DFT results

Zn<sub>4</sub>Mg<sub>4</sub>S<sub>5</sub>Se<sub>3</sub> (R3m, rhombohedral) (-3% biaxial strain in the (0001) plane, other dimensions held) was studied in PBEsol, where its hole mass (harmonic mean over directions) equals 0.503 m_e, its energy relative to the unstrained cell equals 19.38 meV/atom and its mean in-plane stress, positive in tension equals -4.853 GPa.
HfPd4AuZn2 (R-3m) was studied in r2SCAN, where its density of states within about 0.2 eV of the Fermi level equals 0.472 states/eV per atom.
Within PW91+SOC, AuPt (P4/mmm, tetragonal) is found to have a density of states within about 0.2 eV of the Fermi level of 0.729 states/eV per atom.
Within LDA, SnSi2Ge3 (Imm2) (-3% uniaxial strain along [010]) is found to have a lowest optical phonon at the zone centre (negative if imaginary) of 59.56 cm⁻¹.